We ran hybrid DFT (HSE06) on SnGe2C in R3m and found that its formation energy is 0.51 eV per atom.
We ran SevenNet-0 (machine-learned potential) on RbInO2 (rubidium indium oxide) in R-3m and found that its formation energy is -1.52 eV per atom.
We ran mBEEF on KCaSb in P63/mmc and found that its formation energy is -0.81 eV per atom.
We ran PET-MAD-S 1.6 (machine-learned potential) on tetragonal Cu2CdGeSe4 and found that its formation energy is -0.42 eV per atom.
We ran r²SCAN+rVV10 on Sn3S5Te in P31m and found that its formation energy is -0.50 eV per atom.
We ran mBEEF on D019 WIr3 in P63/mmc and found that its formation energy is -0.38 eV per atom.
When HfGe2 in Cmcm is calculated with DFT (r2SCAN), the formation energy is -0.48 eV per atom.
When KHI2 in I4/mcm is calculated with PBEsol+D3(BJ), the formation energy is -1.21 eV per atom.
When Ce2N2Se in P-3m1 is calculated with RPA@r²SCAN, the formation energy is -1.79 eV per atom.
When CdSnZn2Te4 in C2/m is calculated with BLYP (remark: doubtful: it includes the strain energy of another functional's geometry), the formation energy is -0.16 eV per atom.
We ran PET-MAD-S 1.6 (machine-learned potential) on Cu4Si (copper silicide) in I4/m and found that its formation energy is -0.05 eV per atom.
When SrCaAgSb (strontium calcium silver antimonide) in F-43m is calculated with DFT (PBEsol), the formation energy is -0.68 eV per atom.
When In3AlN3P in P3m1 is calculated with hybrid DFT (HSE06), the formation energy is -0.13 eV per atom.
We ran optB88-vdW on the Mg-Pt-Pd compound MgPtPd2 in P4/mmm and found that its formation energy is -0.49 eV per atom.
When the Co-Ru-Sn compound CoRu3Sn8 in P422 is calculated with BEEF-vdW, the formation energy is -0.08 eV per atom.
We ran AM05 on the Cr-Cu compound CrCu8 in I4/mmm (remark: doubtful: it includes the strain energy of another functional's geometry) and found that its formation energy is 0.13 eV per atom.